Simulation summary

Compound & Space group & System & Method & Remark & Result \\
\hline
tetragonal V$_2$In & I4/mmm & - & DFT (PBEsol) & - & density of states within about 0.2 eV of the Fermi level 0.705 states/eV per atom; mean Fermi velocity 3.465 10⁵ m/s \\
(0001) trigonal RhPd surface & P$\bar{3}$m1 & 8.9 Å thick & HSE06 hybrid DFT & - & density of states within about 0.2 eV of the Fermi level 0.713 states/eV per atom \\
(111) cubic RhPt$_3$ surface & Pm$\bar{3}$m & 4.5 Å thick & HSE06 hybrid DFT & doubtful & density of states within about 0.2 eV of the Fermi level 1.224 states/eV per atom \\
(10$\bar{1}$0) hexagonal Ca$_2$PdAl$_3$ surface & P6$_3$/mmc & 14.5 Å thick & DFT (PBEsol) & doubtful & density of states within about 0.2 eV of the Fermi level 0.421 states/eV per atom \\
Sc$_5$HfZn$_6$ & - & film with its surfaces parallel to the (010) planes, around 14 Å thick, {110} surface in the parent cubic setting & HSE06 hybrid DFT & - & density of states within about 0.2 eV of the Fermi level 0.710 states/eV per atom \\
Ag2CuAl2 & R3m & (11-20) surface, 4.3 Å film & DFT (PBEsol) & doubtful & density of states within about 0.2 eV of the Fermi level 0.491 states/eV per atom \\
(001) B19 VPt surface & Pmma & 9.5 Å thick & HSE06 hybrid DFT & - & density of states within about 0.2 eV of the Fermi level 0.795 states/eV per atom \\
(100) monoclinic Sc$_5$Fe surface & C2/m & 20.4 Å thick & DFT (PBEsol) & - & density of states within about 0.2 eV of the Fermi level 1.305 states/eV per atom \\
(100) orthorhombic Y$_2$Cu$_2$Ga surface & Immm & 4.1 Å thick & HSE06 hybrid DFT & - & density of states within about 0.2 eV of the Fermi level 0.565 states/eV per atom \\
(010) monoclinic Mg$_2$B surface & C2/m & 9.4 Å thick & r²SCAN+rVV10 & doubtful & density of states within about 0.2 eV of the Fermi level 0.334 states/eV per atom \\
hexagonal Ni$_3$GeTe$_2$ & P6$_3$/mmc & free-standing 2D crystal, 1 layer thick & HSE06+D3(BJ) & - & density of states within about 0.2 eV of the Fermi level 0.392 states/eV per atom \\
tetragonal GdFe$_2$B$_2$ & I4/mmm & - & TM & - & density of states within about 0.2 eV of the Fermi level 0.664 states/eV per atom; spin polarisation near the Fermi level -42.82 %; largest spin moment on one atom 6.814 μB \\
(10$\bar{1}$0) hexagonal La$_6$GaSb$_2$ surface & P$\bar{6}$2m & 22.1 Å thick & DFT (PBEsol) & - & density of states within about 0.2 eV of the Fermi level 1.301 states/eV per atom \\
(110) tetragonal NbWMo surface & I4mm & 11.2 Å thick & N12 & doubtful & density of states within about 0.2 eV of the Fermi level 0.697 states/eV per atom \\
monoclinic Ag$_3$In$_2$Sn$_2$ & C2/m & - & rev-vdW-DF2 & - & density of states within about 0.2 eV of the Fermi level 0.332 states/eV per atom \\
(0001) hexagonal Sc$_3$Zr surface & P6$_3$/mmc & 7.6 Å thick & r²SCAN+D3(BJ)-ATM & - & density of states within about 0.2 eV of the Fermi level 1.703 states/eV per atom \\
(101) tetragonal La$_3$Cr$_2$N$_6$ surface & I4/mmm & 3.7 Å thick & PBEsol+SOC & - & density of states within about 0.2 eV of the Fermi level 0.445 states/eV per atom; largest orbital moment on one atom, in size 0.038 μB \\
L12 NbRh$_3$ & - & - & DFT-LDA & - & density of states within about 0.2 eV of the Fermi level 0.579 states/eV per atom; mean Fermi velocity 5.176 10⁵ m/s \\
Mn4GaAl5 & C2/m & - & WC & - & density of states within about 0.2 eV of the Fermi level 0.575 states/eV per atom; spin polarisation near the Fermi level -28.92 %; largest spin moment on one atom 2.400 μB \\
(100) tetragonal HfRuNiSi$_2$ surface & I$\bar{4}$m2 & 5.7 Å thick & r2SCAN meta-GGA & - & density of states within about 0.2 eV of the Fermi level 0.728 states/eV per atom \\
Pd2Ni & Immm & (110) surface, 10.8 Å film & DFT (PBEsol) & - & density of states within about 0.2 eV of the Fermi level 1.619 states/eV per atom; spin polarisation near the Fermi level -75.69 %; largest spin moment on one atom 0.951 μB \\
AlB2-type TaB2 & P6/mmm & (11-20) surface, 7.7 Å film & DFT-LDA & - & density of states within about 0.2 eV of the Fermi level 0.233 states/eV per atom \\
(001) monoclinic cobalt monosilicide surface & P2$_1$/c & 9.0 Å thick & DFT (PBEsol) & - & density of states within about 0.2 eV of the Fermi level 0.506 states/eV per atom \\
(100) monoclinic Fe$_2$Co$_2$Al$_7$ surface & C2/m & 8.9 Å thick & r2SCAN meta-GGA & - & density of states within about 0.2 eV of the Fermi level 0.397 states/eV per atom; largest spin moment on one atom 3.129 μB \\